According to PET-MAD-S 1.6 (machine-learned potential), GaZn₂PN₄ (I4̄, tetragonal) (biaxial ε∥ = +2%, (001) plane) has an energy relative to the unstrained cell of 6.339 meV/atom and a mean in-plane stress, positive in tension of 4.690 GPa.

At the LDA level, θ-Al₂O₃ (C2/m, monoclinic) (biaxial ε∥ = -2%, (001) plane) shows an energy relative to the unstrained cell of 9.035 meV/atom and a mean in-plane stress, positive in tension of -7.285 GPa.

According to SevenNet-0 (machine-learned potential), GeTiO4 (Cc) (+2% biaxial strain in the (100) plane, other dimensions held) has an energy relative to the unstrained cell of 1.868 meV/atom and a mean in-plane stress, positive in tension of 0.773 GPa.

At the r²SCAN level, CdMgSeS (Pmm2, orthorhombic) (biaxially strained by -2.25% in the (001) plane, cell otherwise fixed) shows an energy relative to the unstrained cell of 12.02 meV/atom and a mean in-plane stress, positive in tension of -4.417 GPa.

According to rMS-RPBEl, β-HgS (shear strain of +2.4% between the [110] and [001] directions) has an energy relative to the unstrained cell of 1.170 meV/atom and a shear stress of 0.589 GPa.

According to r²SCAN, ordered Ge₀.₅Si₂.₅N₄ (F4̄3m, cubic) (under uniaxial strain of -0.8% in the [111] direction) has an energy relative to the unstrained cell of 1.270 meV/atom and a uniaxial stress, positive in tension of -6.006 GPa.

At the r²SCAN level, In₂Sc₃Y₂N₇ (R3m, rhombohedral) (biaxial ε∥ = -3%, (0001) plane) shows an energy relative to the unstrained cell of 32.84 meV/atom and a mean in-plane stress, positive in tension of -14.53 GPa.

According to PBEsol, Ga₅N₂As₂Sb (R3m, rhombohedral) (biaxial ε∥ = -1%, (0001) plane) has an energy relative to the unstrained cell of 1.886 meV/atom and a mean in-plane stress, positive in tension of -1.637 GPa.

According to PBEsol, Sn₂TiHfC₄ (P3m1, trigonal) (biaxial ε∥ = -3%, (112̄0) plane) has an energy relative to the unstrained cell of 21.29 meV/atom and a mean in-plane stress, positive in tension of -7.185 GPa.

At the AM05 level, wurtzite AlP (biaxial ε∥ = +1.6%, (0001) plane) shows an energy relative to the unstrained cell of 6.000 meV/atom and a mean in-plane stress, positive in tension of 2.878 GPa.

According to Stillinger-Weber (force field), ordered Hg₀.₂Zn₀.₈S (I4̄, tetragonal) (biaxial ε∥ = -0.8%, (001) plane) has an energy relative to the unstrained cell of 0.769 meV/atom and a mean in-plane stress, positive in tension of -0.753 GPa.

According to PBEsol, cubic BAs (under uniaxial strain of +3% in the [001] direction) has an energy relative to the unstrained cell of 9.350 meV/atom and a uniaxial stress, positive in tension of 7.437 GPa.